Simulation summary

formula & functional & remark & electron barrier [eV] & hole barrier [eV] \\
\hline
SrSi on 3C-SiC(001) & r2SCAN with HSE06 band edges & this method failed its lab check & 0.37 & 1.85 \\